First-principles data

According to r2SCAN meta-GGA, rhombohedral perovskite KNbO3 has a maximum eigenvalue of the hole effective-mass tensor of 2.03 m_0, a separation ΔE between the top valence band and the next lower band at the hole band edge of 0.02 eV, a smallest splitting between the lowest and next conduction bands near the conduction band minimum of 0.00 eV, a smallest separation ΔE_min to the next band for near-edge hole states of 0.02 eV, a magnitude of the exchange splitting of the conduction band edge of 0.00 eV and a magnitude of the exchange splitting of the valence band edge of 0.00 eV.

At the r2SCAN meta-GGA level, RbNbB2O6 [Pmn21] shows a maximum eigenvalue of the hole effective-mass tensor of 3.24 m_0, a separation ΔE between the top valence band and the next lower band at the hole band edge of 0.02 eV, a smallest splitting between the lowest and next conduction bands near the conduction band minimum of 0.23 eV, a smallest separation ΔE_min to the next band for near-edge hole states of 0.00 eV, a magnitude of the exchange splitting of the conduction band edge of 0.00 eV and a magnitude of the exchange splitting of the valence band edge of 0.00 eV.

According to r2SCAN meta-GGA, SrBe3O4 [P-62c] has a maximum eigenvalue of the hole effective-mass tensor of 3.23 m_0, a separation ΔE between the top valence band and the next lower band at the hole band edge of 0.00 eV, a smallest splitting between the lowest and next conduction bands near the conduction band minimum of 0.57 eV, a smallest separation ΔE_min to the next band for near-edge hole states of 0.00 eV, a magnitude of the exchange splitting of the conduction band edge of 0.00 eV and a magnitude of the exchange splitting of the valence band edge of 0.00 eV.

At the r²SCAN+rVV10 level, GaGeSe [P-3m1] (remark: or more) shows a maximum eigenvalue of the hole effective-mass tensor of 50 m_0.

At the r2SCAN meta-GGA level, SrSc2O4 [Pnma] shows a maximum eigenvalue of the hole effective-mass tensor of 3.32 m_0, a separation ΔE between the top valence band and the next lower band at the hole band edge of 0.03 eV, a smallest splitting between the lowest and next conduction bands near the conduction band minimum of 0.25 eV, a smallest separation ΔE_min to the next band for near-edge hole states of 0.00 eV, a magnitude of the exchange splitting of the conduction band edge of 0.00 eV and a magnitude of the exchange splitting of the valence band edge of 0.00 eV.

At the r2SCAN meta-GGA level, Tl4SiO4 [I41/a] shows a maximum eigenvalue of the hole effective-mass tensor of 3.68 m_0, a separation ΔE between the top valence band and the next lower band at the hole band edge of 0.41 eV, a smallest splitting between the lowest and next conduction bands near the conduction band minimum of 0.13 eV, a smallest separation ΔE_min to the next band for near-edge hole states of 0.24 eV, a magnitude of the exchange splitting of the conduction band edge of 0.00 eV and a magnitude of the exchange splitting of the valence band edge of 0.00 eV.

According to r²SCAN+rVV10, PbY2I2 [P-3m1] has a maximum eigenvalue of the hole effective-mass tensor of 8.19 m_0, a separation ΔE between the top valence band and the next lower band at the hole band edge of 0.00 eV, a smallest splitting between the lowest and next conduction bands near the conduction band minimum of 1.71 eV, a smallest separation ΔE_min to the next band for near-edge hole states of 0.00 eV and a limited conduction-band density-of-states mass of 1.09 m_0.

According to r²SCAN+rVV10, TcAlSi [C2/m] has a maximum eigenvalue of the hole effective-mass tensor of 29.03 m_0, a separation ΔE between the top valence band and the next lower band at the hole band edge of 0.76 eV, a smallest splitting between the lowest and next conduction bands near the conduction band minimum of 0.97 eV, a smallest separation ΔE_min to the next band for near-edge hole states of 0.60 eV, a heavier-carrier mean m* of 0.59 m_0 and an electron–hole directional contrast of 34.2.